compound & symmetry & method & theoretical band-gap energy [eV] \\
\hline
Li4PdGeO6 & C2 & HSE06 & 3.7 \\
Rb5H4At & C2/m & HSE06 & 3.9 \\